Calculations on a Zn atom (bonded to 5 O; to 4 O without the defect; 2.38 Å from the defect) at interstitial H (charge -1; as a hydroxyl; nearest metals In at 2.2 Å, Zn at 2.4 Å, Zn at 2.5 Å, In at 2.5 Å and In at 2.9 Å) in amorphous In-Ga-Zn-O (In:Ga:Zn = 5:1:6) with LAK on r2SCAN geometries (remark: such values missed their lab check; a learned potential made the glass; metals trap two of the electrons, and in HSE06 such forms are almost never as stable as charge +1; includes a lasting rearrangement of the glass) yield a ⁶⁷Zn NMR quadrupolar coupling parameter C_Q of 15.7 MHz. Calculations on the reaction 2 MoOCl3(g) + 2 SiH4(g) → Mo(s) + MoO2Cl2(g) + 2 SiCl2(g) + 4 H2(g) with ωB97M-V with measured sublimation enthalpies (remark: this method missed its lab check) yield a reaction enthalpy at 298 K of -0.92 eV. With r2SCAN+rVV10, we obtain for the etch step (*O)HfF3 + HF(g) + H2O(g) → *OH + HfF4(g) + H2O(g) (HF breaking the last Hf-O back bond, with H2O as the proton's relay; once the site has reacted with 2 HF; Hf in place of the reacting Si atom; the site also has a dative bond to *OH) on α-cristobalite SiO2(101) with 4.9 single silanols per nm² (1.63 nm² cell) (remark: this method missed its lab check on barriers; a barrierless path may exist; a higher saddle may lie on the way; the reference surface relaxed to a lower form; the saddle covers only a later part of the step; the saddle covers only part of the step) an E_a,rev (from an intermediate) of 0.39 eV. Calculations on anion dissociation (PtF6⁻ → PtF5 + F⁻, gas phase) with ωB97M-V//ωB97X-D3(BJ) (remark: not checked against measurements; far from the other functionals) yield a dissociation energy D_0 of 5.65 eV. With r2SCAN, we obtain for Ti interstitial migration in dimolybdenum nitride [#141] a Bader atomic charge of titanium in the transition-state configuration of 1.30 e, a Ti magnetic moment at the saddle point of 0.0 μB, a transition-state relaxation volume of 19.9 Å^3, a shortest Ti–N separation in the transition-state geometry of 1.96 angstrom and a shortest Ti–Mo separation in the transition-state geometry of 2.25 angstrom. With r2SCAN-D4/SMD//B3LYP-D4 with 12 explicit outer waters, we obtain for the binding of the C5H10NO2S⁻ anion to [Ni(H2O)6]²⁺ yielding [Ni(C5H10NO2S)(H2O)3]⁺ + 3 H2O in water (ligand, in any protonation state: L-methioninate) (remark: the same calculation in ωB97M-V/SMD missed its lab check; the method's mean absolute error on like measurements is 1.9 log units) a base-10 logarithm of the binding constant K at 25 °C of 11.2. Calculations on the gas-phase reaction TaI4 → TaI3 + I with ωB97M-V//PBE0-D3(BJ) yield a BDE at 298 K of 279.9 kJ/mol, a ΔG_rxn at 298 K and 1 bar of 235 kJ/mol, a ΔG_rxn at 500 K and 1 bar of 204 kJ/mol and a ΔG_rxn at 700 K and 1 bar of 172 kJ/mol. Calculations on B1 MgO with 4 substitutional Be on the Mg sublattice per 16-formula-unit supercell (one quasi-random cell, (111) film at +2% biaxial strain, space group P1) with r2SCAN+rVV10 (remark: not checked against measurements; for one orientation of the dopants) yield an effective number of neighbours coordinating magnesium of 5.7, a maximum Mg displacement from the ideal position of 0.28 angstrom and a maximum O displacement from the ideal position of 0.30 angstrom. With HISS, we obtain for missing O atom near the interface of amorphous HfO2 with amorphous In2O3 (0.5 Å into the amorphous In2O3 from interface 2, at a site bonded to 1 Hf + 2 In) (remark: one site in one model; one charge is only metastable; the glass itself may hold the carrier; a nearby site is lower; a lower state of another sort isn't counted; not converged with the cell's size; a lower structure may be missing; the same calculation in HSE06 missed its lab check) an ε(+2/+1) − E_VBM, a-In2O3 of 3.84 eV and an ε(+2/0) − E_VBM, a-In2O3 of 3.43 eV. Calculations on the gas-phase dissociative ionization e⁻ + Bi(vinyl)2 → Bi(vinyl)⁺ + C2H3 + 2 e⁻ with PBE0-D3(BJ)//ωB97X-D3(BJ) (remark: not checked against measurements) yield a thermodynamic threshold energy at 0 K of 9.66 eV. Calculations on He trapped at a vacancy of Sc in scandium trialuminide [#221] (He next to 12 Al) with r2SCAN (remark: rough, from a coarse k-mesh) yield a defect relaxation volume of -2.9 Å^3. Calculations on an N(Si)2(Ga) dangling-bond defect near the interfaces of Si3N4 with the polar faces of GaN (1.3 Å into the amorphous Si3N4 from interface 1, the Ga face, (0001), of GaN against Si3N4, total charge 0, reaction: N• + H2 → N-H + H) with RPBE (remark: one path at one site in one model; the start was held apart, and is no minimum; the H2 is bound to the site; the released atom ends up bonded, not free; not checked against measurements) yield a reaction energy of -0.44 eV.